Calculations on the (11-20) surface of Sc2PAs (R-3m) (9.4 Å film) with SCAN+rVV10 yield a workfunction of 4.4 eV. Calculations on a Fe-for-Mn substitution (site 1 of 2) in BiInMn2O6 (R3, #146) (1 out of 8) with DFT (r2SCAN) yield a net magnetic moment of the simulation cell (spin only) of 33 μ_B and a largest atomic spin magnetic moment of 3.997 μ_B. Calculations on the (100) ZrPd7As2 surface (I4/mmm, #139) (thickness t = 8.1 Å) with hybrid DFT (HSE06) yield a calculated bandgap energy of 0.0 eV. Calculations on NbPd9Ag2 (P4/mmm, #123) with TM yield an average DOS within approximately ±0.4 eV of the Fermi level of 0.831 states/eV per atom. With DFT (r2SCAN), we obtain for the (110) Sc2W2C3 surface (C2/m, #12) (thickness t = 9.1 Å) a surface energy γ of 2.6 J/m². With DFT (r2SCAN), we obtain for the (001) V3W surface (Cmcm, #63) (thickness t = 8.5 Å) (remark: doubtful) an average DOS within approximately ±0.2 eV of the Fermi level of 1.290 states/eV per atom. Calculations on the (010) Hf2Ni2GaBi surface (I-42d, #122) (thickness t = 8.5 Å) with r2SCAN+rVV10 yield an electron affinity (EA) of 4.1 eV. Calculations on the (110) Ti2Ru3Ni2Al3 surface (P4mm, #99) (thickness t = 4.3 Å) with DFT (PBEsol) yield a calculated bandgap energy of 0.0 eV. With DFT (r2SCAN), we obtain for the (100) KTlSe2 surface (I4/mcm, #140) (thickness t = 12.0 Å) a surface energy γ of 0.2 J/m². With r2SCAN+SOC, we obtain for the (100) RuCu5 surface (C2/m, #12) (thickness t = 11.5 Å) a calculated bandgap energy of 0.0 eV. Calculations on ZrRhAl2 (P4/mmm, #123) with DFT (PBEsol) yield an average DOS within approximately ±0.4 eV of the Fermi level of 0.559 states/eV per atom. Calculations on As substituting for S (next to 2 Ac, 1 La and 3 Rb) in Rb2AcLaS4 (P2/m) (1 in 16) with MACE-MPA-0+D3(BJ) (machine-learned potential) yield a substitution energy E_sub of 2.9 eV.